formula; symmetry; theory; result
löllingite (FeAs2); -; DFT (PBEsol); "polycrystalline shear modulus in the Voigt-Reuss-Hill approximation 123.1 GPa; Young's modulus E in the Hill approximation 293.9 GPa; Poisson's ratio (Hill) 0.194; longitudinal wave velocity of the polycrystalline aggregate 6.468 km/s; aggregate shear-wave velocity VS 3.987 km/s"
Cu3TaS2Te2; Cmm2; DFT (PBEsol); "polycrystalline shear modulus in the Voigt-Reuss-Hill approximation 25.99 GPa; Young's modulus E in the Hill approximation 64.58 GPa; Poisson's ratio (Hill) 0.242; longitudinal wave velocity of the polycrystalline aggregate 3.471 km/s; aggregate shear-wave velocity VS 2.024 km/s"
AlSbSiS; P3m1; rev-vdW-DF2; "polycrystalline shear modulus in the Voigt-Reuss-Hill approximation 17.15 GPa; Young's modulus E in the Hill approximation 43.05 GPa; C11 99.46 GPa; C12 23.31 GPa; C13 12.40 GPa"
MgZn4Te5; I-4; MACE-MPA-0 (machine-learned potential); "polycrystalline shear modulus in the Voigt-Reuss-Hill approximation 18.02 GPa; Young's modulus E in the Hill approximation 47.49 GPa; C11 62.94 GPa; C12 31.10 GPa; C13 36.35 GPa; C33 57.91 GPa"
Zr2PdSi2; P4/mbm; PET-OMat-S (machine-learned potential); "polycrystalline shear modulus in the Voigt-Reuss-Hill approximation 78.57 GPa; Young's modulus E in the Hill approximation 199.0 GPa; C11 222.2 GPa; C12 72.80 GPa; C13 121.2 GPa; C33 205.8 GPa"
RuZn2; P4/mmm; hybrid DFT (HSE06); "polycrystalline shear modulus in the Voigt-Reuss-Hill approximation 50.78 GPa; Young's modulus E in the Hill approximation 133.3 GPa; C11 226.8 GPa; C12 10.72 GPa; C13 87.96 GPa; C33 273.2 GPa"
MgCd2HgTe4; P3m1; PET-MAD-S 1.6+D3(BJ) (machine-learned potential); "polycrystalline shear modulus in the Voigt-Reuss-Hill approximation 13.09 GPa; Young's modulus E in the Hill approximation 35.39 GPa; C11 58.48 GPa; C12 33.18 GPa; C13 26.53 GPa; C33 68.08 GPa"
MgHf3N4; Pm-3m; PET-MAD-S 1.6 (machine-learned potential); "polycrystalline shear modulus in the Voigt-Reuss-Hill approximation 174.3 GPa; Young's modulus E in the Hill approximation 422.1 GPa; C11 532.3 GPa; C12 99.14 GPa; C44 150.6 GPa; Poisson's ratio (Hill) 0.211"